Within r²SCAN+rVV10, Lu8B18O27Cl24 (R3, rhombohedral) is found to have a magnetic moment per atom of 0.0 μB/atom.

K2O (P4/n) (no spin) was studied in DFT-r2SCAN, where its calculated smallest direct gap equals 1.88 eV.

CoLa4LiO8 (Cmmm, orthorhombic) was studied in PBEsol+DMFT at 600 K, where its share of the density of states projected onto magnetic ions at the poorer edge of that gap equals 72 %.

RhIr3S6 (Pc) was studied in DFT-r2SCAN, where its bulk modulus B equals 182 GPa.